[HISS] O vacancy near the interface of amorphous Al2O3 on monolayer MoS2, 2.1 Å deep in the a-Al2O3 layer measured from interface 1, bonded to 3 Al (remark: one site in one model; shallow levels aren't counted; a nearby site is lower; a lower state of another sort isn't counted; includes a wider rearrangement of the stack; a lower structure may be missing): charge state of lowest formation energy for EF from Ev to Ec of monolayer MoS2 = 2 e